DFT results

rev-vdW-DF2 predicts that the sublimation 1/2 In2(C8H18As)2(Et)4(s) → InAsC12H28(g) (C8H18As has SMILES CC(C)(C)[As-]C(C)(C)C) (molecular crystal, space group P2/c, 2 formula units per primitive cell) (remark: this method missed its lab check on differences between like compounds; this functional's sublimation energies depend on the pseudopotentials) has a molar enthalpy of sublimation at T = 298 K of 161.8 kJ mol⁻¹.
rev-vdW-DF2 predicts that the sublimation 1/3 Sn3(Me)6S3(s) → SnC2H6S(g) (molecular crystal, space group P43212, 4 formula units per primitive cell) (remark: this method missed its lab check on differences between like compounds; this functional's sublimation energies depend on the pseudopotentials) has a molar enthalpy of sublimation at T = 298 K of 199.5 kJ mol⁻¹.
r2SCAN-D4//rev-vdW-DF2 predicts that Er(iPr-guan)3(s) (molecular crystal, space group P-1, 2 formula units per primitive cell) (remark: the same calculation in rev-vdW-DF2 missed its lab check on differences between like compounds) has a molar enthalpy of sublimation at T = 298 K of 128.2 kJ mol⁻¹.
r2SCAN+rVV10//rev-vdW-DF2 gives solid Pd(C9H5F5NO)2 (C9H5F5NO has SMILES [O-]C(=Cc1ccccn1)C(F)(F)C(F)(F)F) (molecular crystal, space group P21/c, 2 formula units per primitive cell) (remark: the same calculation in rev-vdW-DF2 missed its lab check on differences between like compounds) a molar enthalpy of sublimation at T = 298 K of 174.1 kJ mol⁻¹.